formula, case, method, remark, energy of substitutional O relative to the lowest-energy O configuration there [eV]
O diffusion along the coincidence interface of Ir(111) with N-terminated wurtzite AlN(000-1), "matched at 4:3 surface cells, rotated by 30°, AlN strained by 1% and 1%", PBEsol, the same calculation in r2SCAN missed its lab check; an idealized interface, 0.98